With DFT-HSE06, we obtain for interstitial O in HfW2O8 [P213] a (2+/+) defect level above the top of the valence band of 1.80 eV, a (2+/+) defect level below the bottom of the conduction band of 3.64 eV, a (+/0) defect level above the top of the valence band of 2.11 eV, a (+/0) defect level below the bottom of the conduction band of 3.32 eV, a (0/2-) defect level above the top of the valence band of 2.95 eV and a (0/2-) defect level below the bottom of the conduction band of 2.49 eV.

Calculations on S(i) in B3 beryllium monosulfide with DFT-HSE06 yield a (2+/+) defect level above the top of the valence band of 0.39 eV, a (2+/+) defect level below the bottom of the conduction band of 3.70 eV, a (+/0) defect level above the top of the valence band of 0.78 eV and a (+/0) defect level below the bottom of the conduction band of 3.31 eV.

With r²SCAN with HSE06 band edges, we obtain for Ti(Zn) in ZnTi(BO3)2 [P21/c, No. 14] (remark: further charges may be stable) a (2+/+) defect level above the top of the valence band of 3.03 eV, a (2+/+) defect level below the bottom of the conduction band of 1.35 eV, a (+/0) defect level above the top of the valence band of 3.69 eV and a (+/0) defect level below the bottom of the conduction band of 0.70 eV.

With DFT-HSE06, we obtain for N on O's site in CoNbO4 [C2/m] (site 4i at 0.26 0 0.64) a (+/0) defect level above the top of the valence band of 0.43 eV, a (+/0) defect level below the bottom of the conduction band of 2.94 eV, a (0/-) defect level above the top of the valence band of 1.78 eV and a (0/-) defect level below the bottom of the conduction band of 1.58 eV.

With r²SCAN with HSE06 band edges, we obtain for N(Ge) in Al6Ge5 [R-3c, No. 167] (12c (0, 0, 0.14)) (remark: further charges may be stable) a (+/0) defect level above the top of the valence band of 0.44 eV, a (+/0) defect level below the bottom of the conduction band of 0.39 eV, a (0/2-) defect level above the top of the valence band of 0.53 eV, a (0/2-) defect level below the bottom of the conduction band of 0.30 eV, a (2-/3-) defect level above the top of the valence band of 0.66 eV and a (2-/3-) defect level below the bottom of the conduction band of 0.16 eV.

With r²SCAN with HSE06 band edges, we obtain for H(i) in SiC (carborundum) [P3m1, No. 156] a (+/-) defect level above the top of the valence band of 1.78 eV and a (+/-) defect level below the bottom of the conduction band of 0.86 eV.

Calculations on interstitial S in SrSnS3 [Pnma] with r²SCAN with HSE06 band edges yield a (2+/0) defect level above the top of the valence band of 0.60 eV and a (2+/0) defect level below the bottom of the conduction band of 1.01 eV.

With r²SCAN with HSE06 band edges, we obtain for Mg(In) in InF3 (indium trifluoride) [R-3c, No. 167] (remark: further charges may be stable) a (0/-) defect level above the top of the valence band of 2.98 eV and a (0/-) defect level below the bottom of the conduction band of 3.47 eV.

Calculations on Fe(Zn) in 6H-zinc monosulfide [P63mc, No. 186] (2b site (1/3, 2/3, 0.83)) with r²SCAN with HSE06 band edges (remark: further charges may be stable) yield a (+/0) defect level above the top of the valence band of 1.10 eV, a (+/0) defect level below the bottom of the conduction band of 2.29 eV, a (0/-) defect level above the top of the valence band of 2.85 eV and a (0/-) defect level below the bottom of the conduction band of 0.54 eV. In experiments on ZnS (phase not stated), the defect level above the valence band is 1.75 eV (for Fe, single donor (0/+)).

Calculations on As(S) in Bi3In4S10 [P-1, No. 2] (2i site at (0.37, 0.52, 0.9)) with DFT-HSE06 yield a (3+/-) defect level above the top of the valence band of 0.53 eV and a (3+/-) defect level below the bottom of the conduction band of 1.05 eV.

Calculations on the F(O)-Sn(Ga) associate in monoclinic gallium sesquioxide with PBE0 yield a (2+/0) defect level above the top of the valence band of 4.19 eV.

Calculations on F(Se) in Cd3BeSe4 [P-43m, No. 215] with DFT-HSE06 yield a (+/-) defect level above the top of the valence band of 1.50 eV and a (+/-) defect level below the bottom of the conduction band of 0.62 eV.